DFT results

| compound | space group | system | method | remark | E_surf [J/m²] | measured |
|---|---|---|---|---|---|---|
| wurtzite GaN | P63mc | (10-10) surface, 11.2 Å film | DFT (PBE) | - | 1.6 | - |
| (001) Pt2Mo-type VNi₂ surface | - | 3.7 Å film | MACE-MPA-0 (machine-learned potential) | - | 2.5 | - |
| BaFe2PAs | I4mm | (100) surface, 3.8 Å film | SevenNet-0 (machine-learned potential) | - | 0.9 | - |
| rock-salt ScN | Fm-3m | (001) surface, 9.0 Å film | PBE+D2 | doubtful: it includes the strain energy of another functional's geometry | 1.6 | - |
| (001) cubic VC surface | - | 10.3 Å film | revPBE | doubtful: it includes the strain energy of another functional's geometry | 1.0 | VC (Fm-3m): mean surface energy 1.35 J/m² |
| (110) RhCoAl₂ surface | P4/mmm, no. 123 | 4.2 Å film | SevenNet-l3i5 (machine-learned potential) | - | 1.8 | - |
| (110) chalcopyrite AgAlS₂ surface | I4̄2d, no. 122 | 6.0 Å film | SevenNet-l3i5+D3(BJ) (machine-learned potential) | - | 0.7 | - |
| (110) ordered Mg₀.₅Zn₀.₅O surface | P4/mmm, no. 123 | 4.3 Å film | DFT (PBE) | - | 0.7 | - |
| (010) MgSn₂O₃ surface | P2₁/m, no. 11 | 8.0 Å film | DFT (PBEsol) | doubtful: it includes the strain energy of another functional's geometry | 0.6 | - |
| stishovite (SiO₂) | - | (001) surface, 12.1 Å film | SevenNet-l3i5+D3(BJ) (machine-learned potential) | - | 3.0 | SiO2 (phase not stated): mean surface energy 0.287 J/m² |
| (001) orthorhombic SrSnO₃ surface | Pnma, no. 62 | 8.7 Å film | PET-OMAD-S+D3(BJ) (machine-learned potential) | - | 1.6 | - |
| (110) PbSn₄Se₅ surface | I4/mmm, no. 139 | 9.0 Å film | DFT (PBE) | doubtful: it includes the strain energy of another functional's geometry | 0.2 | - |
| Al2BP3 | I-4m2 | (100) surface, 3.6 Å film | DFT (PBEsol) | - | 0.8 | - |
| (110) Mo surface | - | 15.5 Å film | DFT-LDA | doubtful: it includes the strain energy of another functional's geometry | 3.2 | Mo (bcc, Im-3m): mean surface energy 2.2 J/m² |
| (010) ordered Hf₀.₅Zr₀.₅O₂ surface | Pmmn, no. 59 | 3.6 Å film | r2SCAN meta-GGA | - | 1.1 | - |
| (010) AlBN₂ surface | Pmc2₁, no. 26 | 5.0 Å film | vdW-DF | doubtful: it includes the strain energy of another functional's geometry | 2.0 | - |
| (112̄0) MnCo surface | P6̄m2, no. 187 | 3.7 Å film | WC | doubtful | 4.0 | - |
| (010) W₂MoGe₂Si₄ surface | Imm2, no. 44 | 4.9 Å film | DFT (PBE) | - | 2.0 | - |
| (112̄0) NiAl surface | R3̄m, no. 166 | 9.5 Å film | DFT (PBE) | doubtful: it includes the strain energy of another functional's geometry | 1.7 | - |
| (010) CoNiCuSn surface | P2₁/m, no. 11 | 4.3 Å film | DFT (PBE) | - | 1.1 | - |
| (112̄0) BAlP₂ surface | R3m, no. 160 | 7.0 Å film | revTPSS | doubtful: it includes the strain energy of another functional's geometry | 0.7 | - |
| (111) bcc In surface | - | 5.5 Å film | DFT (PBEsol) | doubtful: it includes the strain energy of another functional's geometry | 0.5 | In (I4/mmm): mean surface energy 0.63 J/m² (generally measured just below the melting point) |
| (001) TiGeSi surface | C2/c, no. 15 | 10.9 Å film | RPBE | doubtful: it includes the strain energy of another functional's geometry | 1.5 | - |
| (112̄0) ordered NiSb₀.₅As₀.₅ surface | P6̄m2, no. 187 | 9.4 Å film | DFT-LDA | doubtful: it includes the strain energy of another functional's geometry | 1.2 | - |